Simulation summary

Calculations on MgCdZn2Te4 in P-42m with DFT-LDA yield a calculated band gap of 1.2 eV.